Simulation summary

trigonal Y<sub>2</sub>ScP<sub>3</sub> (P-3m1) by r2SCAN meta-GGA -> states at the Fermi level 0.085 per eV per atom